Li3PSSe3 [Cm] by DFT (PBEsol) -> static dielectric constant 8